Relaxed structures from a DFT study of Ru(dmpd)2 adsorbed on Ru(10-15) precovered with 1.2 dmpd per nm²

They can include metastable forms and reference structures, such as a clean host or a free molecule. Learned potentials proposed many of the starting structures, and made any amorphous part.

A slab (C28H44Ru101), relaxed in rev-vdW-DF2 with the first 50 atoms held:
173
Lattice="14.2115 0 0 -6.4626 11.9131 0 0 0 32.5" pbc="T T F"
Ru 7.378 0.919 6
Ru 6.086 3.301 6
Ru 4.793 5.684 6
Ru 3.501 8.067 6
Ru 2.208 10.449 6
Ru 0.273 0.148 6.134
Ru -1.02 2.53 6.134
Ru -2.312 4.913 6.134
Ru -3.605 7.296 6.134
Ru -4.897 9.678 6.134
Ru 4.793 1.058 6.803
Ru 3.501 3.441 6.803
Ru 2.208 5.824 6.803
Ru 0.916 8.206 6.803
Ru -0.377 10.589 6.803
Ru 11.899 0.287 6.937
Ru 10.607 2.67 6.937
Ru 9.314 5.053 6.937
Ru 8.022 7.435 6.937
Ru 6.729 9.818 6.937
Ru 2.208 1.198 7.607
Ru 0.916 3.581 7.607
Ru -0.377 5.963 7.607
Ru -1.669 8.346 7.607
Ru -2.962 10.729 7.607
Ru 9.314 0.427 7.741
Ru 8.022 2.81 7.741
Ru 6.729 5.192 7.741
Ru 5.437 7.575 7.741
Ru 4.144 9.957 7.741
Ru -0.377 1.338 8.411
Ru -1.669 3.72 8.411
Ru -2.962 6.103 8.411
Ru -4.254 8.485 8.411
Ru -5.547 10.868 8.411
Ru 6.729 0.567 8.544
Ru 5.437 2.949 8.544
Ru 4.144 5.332 8.544
Ru 2.852 7.714 8.544
Ru 1.559 10.097 8.544
Ru 11.25 1.477 9.214
Ru 9.957 3.86 9.214
Ru 8.665 6.242 9.214
Ru 7.372 8.625 9.214
Ru 6.08 11.008 9.214
Ru 4.144 0.706 9.348
Ru 2.852 3.089 9.348
Ru 1.559 5.471 9.348
Ru 0.267 7.854 9.348
Ru -1.026 10.237 9.348
Ru 8.671 1.625 10.021
Ru 7.38 4.004 10.015
Ru 6.083 6.384 10.012
Ru 4.794 8.766 10.02
Ru 3.505 11.155 10.021
Ru 1.567 0.851 10.119
Ru 0.275 3.231 10.122
Ru -1.022 5.613 10.116
Ru -2.314 7.997 10.115
Ru -3.606 10.374 10.116
Ru 6.075 1.759 10.796
Ru 4.784 4.14 10.795
Ru 3.492 6.52 10.795
Ru 2.2 8.909 10.774
Ru 0.913 11.285 10.773
Ru 13.173 0.981 10.949
Ru 11.879 3.362 10.95
Ru 10.596 5.744 10.939
Ru 9.297 8.127 10.932
Ru 8.005 10.514 10.938
Ru 0.882 6.64 11.623
Ru -0.396 9.035 11.633
Ru -1.706 11.417 11.619
Ru 10.578 1.112 11.745
Ru 3.478 1.886 11.659
Ru 9.285 3.497 11.735
Ru 2.184 4.272 11.657
Ru 7.993 5.882 11.714
Ru 6.7 8.255 11.716
Ru 5.404 10.641 11.732
Ru 0.867 2.011 12.346
Ru -0.429 4.398 12.343
Ru -1.68 6.793 12.316
Ru -2.959 9.191 12.318
Ru -4.28 11.566 12.319
Ru 7.981 1.259 12.46
Ru 6.669 3.615 12.478
Ru 5.373 6.007 12.48
Ru 4.107 8.387 12.463
Ru 2.832 10.785 12.453
Ru 12.585 2.203 13.091
Ru 11.292 4.594 13.116
Ru 10.032 6.961 13.139
Ru 8.715 9.38 13.138
Ru 7.408 11.723 13.113
Ru 4.192 3.814 13.231
Ru 5.463 1.441 13.263
Ru 2.892 6.178 13.258
Ru 1.589 8.553 13.3
Ru 0.286 10.959 13.298
C 10.073 5.765 14.993
C 7.681 10.033 14.971
H 9.077 5.33 15.123
C 9.103 8.027 15.149
H 6.787 9.41 15.077
C 1.799 7.451 15.179
H 8.148 7.488 15.163
H -2.194 8.496 15.236
C -0.448 11.818 15.177
H 2.949 11.889 15.227
H 10.889 5.089 15.336
C 10.278 7.178 15.264
C 8.987 9.471 15.269
C 0.913 9.757 15.315
H 3.848 10.148 15.303
H -3.186 10.239 15.346
H 7.52 11.08 15.316
H 0.801 7.047 15.386
C 2.065 8.867 15.378
C 0.863 11.211 15.356
H 5.945 0.975 15.472
H 8.222 1.243 15.528
H 2.611 6.762 15.494
H -0.053 9.26 15.473
H -1.344 11.252 15.451
H 4.151 8.443 15.649
H -1.862 6.821 15.699
H -4.445 11.427 15.698
C 8.475 0.195 15.753
C -2.595 7.637 15.793
C 3.45 9.273 15.829
C -4.156 10.374 15.838
H 8.663 0.115 16.84
H -2.668 7.916 16.858
H 3.449 9.491 16.912
H -4.026 10.189 16.919
H -0.742 7.137 18.479
H -2.07 5.956 18.565
H -0.363 5.423 18.653
C -1.073 6.201 18.962
H -0.889 3.893 19.691
C -1.11 6.415 20.453
H -3.063 7.34 20.505
H 10.715 2.263 20.765
C -0.694 3.762 20.753
H 9.745 4.398 20.837
H -0.679 2.711 21.058
C -2.152 7.14 21.079
C -0.026 6.026 21.381
C 0.199 4.624 21.486
C 10.174 4.648 21.812
C 10.803 2.203 21.858
H 2.162 3.86 21.879
H -1.937 7.863 21.867
Ru -1.887 5.155 21.994
H 0.539 6.742 21.989
H 11.687 1.6 22.105
H 9.914 1.671 22.236
H 9.619 5.414 22.348
C 1.233 4.076 22.432
C 10.849 3.585 22.468
H 0.899 3.13 22.883
H 1.477 4.786 23.234
C 11.713 3.768 23.602
H 10.441 6.319 23.693
C -2.69 6.226 23.799
H 12.272 2.879 23.912
H -2.2 7.141 24.145
C -2.083 5.006 24.188
H -0.276 4.126 25.023
H -0.351 5.908 25.098
C -0.943 4.985 25.174
H -1.336 4.934 26.203
